{"formula": "KAlSeTe", "sg": "P222₁", "xc": "DFT (PBEsol)", "volume per atom [Å3/atom]": 31.6}
{"formula": "NbTaGe", "sg": "P4/nmm", "xc": "hybrid DFT (HSE06)", "theoretical bandgap [eV]": 0.00}
{"formula": "TiCr2AlC2", "sg": "P63/mmc", "xc": "hybrid DFT (HSE06)", "remark": "doubtful", "formation enthalpy [eV/atom]": -0.33}
{"formula": "Y₃Mn₃Zn₂N₂", "sg": "R-3m", "xc": "PET-OMat-S (machine-learned potential)", "frequency of the lowest Γ-point optical mode (negative values denote imaginary frequencies) [1/cm]": -59.03}